Calculated properties

Task: estimate the r2SCAN result for Ca_{Hf} in baddeleyite-type HfO2 (total magnetic moment 1 μB for q = -1 and 0 μB for q = -2) (remark: one charge is never the lowest (negative U); such energies were too low in their lab check).
Answer: vertical emission energy for radiative electron capture at charge state -1 3.92 eV